First-principles data

DFT (LDA) run on Cu3Au-type PtCu₃, Li dopant on a Pt site, sublattice concentration 1/8 finished: density of states within about 0.4 eV of the Fermi level = 0.387 states/eV per atom
DFT-r2SCAN run on BaMn3As3 in P63/m (remark: doubtful: it relaxed to a cell whose proportions differ from the given one's by over 8%) finished: density of states within about 0.4 eV of the Fermi level = 0.626 states/eV per atom, spin polarisation near the Fermi level = -8.28 %, largest spin moment on one atom = 3.910 μB
DFT-r2SCAN run on Ag₃Cu₄ in R3, neutral vacancy on the Cu sublattice (site 2 of 2), silver-rich, 28 atoms/cell finished: defect formation energy = 1.0 eV
MACE-MPA-0 (machine-learned potential) run on CsRb3C4O4 in Amm2 finished: volume = 20 Å³/atom
DFT-r2SCAN run on MgScZr₂, (110)-oriented slab, approximately 9 Å thick, with Zn on the outermost Mg sites finished: density of states within about 0.2 eV of the Fermi level = 1.270 states/eV per atom
DFT-r2SCAN run on Zr₂PtSi₂ in Immm, (100)-oriented surface, t_film = 3.8 Å finished: surface energy = 2.3 J/m2
DFT-r2SCAN run on Ir₂CoAl in P3m1, (11-20)-oriented surface, t_film = 5.4 Å finished: density of states within about 0.2 eV of the Fermi level = 0.843 states/eV per atom, spin polarisation near the Fermi level = 3.94 %, largest spin moment on one atom = 1.922 μB
DFT-HSE06 run on Sc₃Rh₂In₃ in P-62m, (10-10)-oriented surface, t_film = 6.4 Å finished: density of states within about 0.2 eV of the Fermi level = 0.643 states/eV per atom
DFT-HSE06 run on Au2SnBi in P-6m2, Si substituting for Bi, 1 in 8 finished: density of states within about 0.4 eV of the Fermi level = 0.370 states/eV per atom
DFT-HSE06 run on r-BN in R3m, O dopant on a N site, sublattice concentration 1/32 (remark: doubtful: it includes the strain energy of another functional's geometry) finished: substitution energy = 2.1 eV
vdW-DF2 run on PbSnTe2 in R3m, (11-20) surface, 8.8 Å film (remark: doubtful: it includes the strain energy of another functional's geometry) finished: surface energy = 0.3 J/m2
MACE-MPA-0 (machine-learned potential) run on Cs₂MgSnS₄ in I-42m finished: volume = 32 Å³/atom